* Ru(0001) with a quarter monolayer of atomic oxygen adsorbed at hcp hollows in a (2×2) arrangement, surface Ru atom (bonded to O and 9 Ru, and to C of the adsorbate; 1.1 Å below the adsorbate-free surface's top heavy atom) beside intact adsorbed hexafluoroacetylacetone (enol), coverage 0.99 per nm²: r2SCAN on r2SCAN+rVV10 geometries atoms-in-molecules (AIM) charge on Ru in the ground state 0.31 e, Bader charge of Ru with the core hole (hole charge included) -0.03 e